MnWO4(SeO3) (P-3, No. 147)
functional: r2SCAN+U+rVV10
enthalpy of formation: -1.6 eV per atom

Na3Li2Fe3Zr2Ti2O15 (P321, No. 150)
functional: hybrid DFT (HSE06)
theoretical E_gap: 3.1 eV

ZrN (P6_3/mmc, No. 194)
functional: DFT (r2SCAN)
mass density: 7.23 g cm⁻³
cohesive energy Ec: 7.19 eV per atom
D(EF): 0.101 per eV per atom
experiment: ZrN (B1, Fm-3m): density = 7.3 g/cm³ (X-ray); ZrN (Fm-3m): cohesive energy = 335 kcal/mol

AlWN3 (R-3, No. 148)
functional: DFT (r2SCAN)
enthalpy of formation: -0.8 eV per atom

CaMn4Al8 (I4/mmm, No. 139)
functional: DFT (r2SCAN)
theoretical E_gap: 0.0 eV

LiCu3Mn5O12 (I2_12_12_1, No. 24), transition: Curie
functional: HSE06 fit to orders
mean-field TC from exchange constants fitted to HSE06 energies of magnetic configurations: 186 K
paramagnetic Curie temperature θp by energy-mapping analysis with HSE06: 181 K
magnon band width W_mag (HSE06 fit to spin configurations): 53 meV
spin-wave stiffness constant from a fit to HSE06 energies of magnetic configurations: 55 meV Å²

Ba2C3 (C2/m, No. 12)
functional: hybrid DFT (HSE06)
theoretical minimum direct energy gap: 0.93 eV

MoCr2Al8 (C2/m, No. 12), spin polarisation off
functional: DFT (r2SCAN)
theoretical E_gap: 0.0 eV

ErCrCoSi2 (102) surface (P4/nmm, No. 129)
functional: DFT (r2SCAN)
E_surf: 1.9 J/m²

Al2W3N6 (Cm, No. 8)
functional: DFT (r2SCAN)
net spin moment: 0.0 μ_B/atom

CuIn2WO4 (P-1, No. 2)
functional: DFT (r2SCAN)
enthalpy of formation: -1.5 eV per atom

ScTi4Co3Pd12 (0001) surface (R3m, No. 160)
functional: DFT (r2SCAN)
E_surf: 1.6 J/m²

SnV2O5 (C2/c)
functional: r2SCAN+U+rVV10
largest atom-resolved magnetic moment: 1.45 Bohr magnetons
saturation magnetic polarisation Js: 0.00 T
energy gain of the FM state over the most stable alternative spin configuration: -30 meV per magnetic atom

TiMnOsAl (331) surface (F-43m, No. 216)
functional: r2SCAN+rVV10
E_surf: 2.5 J/m²

Ni10Re2O17 (P-3, No. 147)
functional: r2SCAN+U
largest atom-resolved magnetic moment: 1.65 Bohr magnetons
saturation magnetic polarisation Js: 0.00 T
energy gain of the FM state over the most stable alternative spin configuration: -88 meV per magnetic atom

CuCdO2 (C2/m, No. 12)
functional: r2SCAN+U
largest atom-resolved magnetic moment: 0.65 Bohr magnetons
saturation magnetic polarisation Js: 0.00 T
energy gain of the FM state over the most stable alternative spin configuration: -16 meV per magnetic atom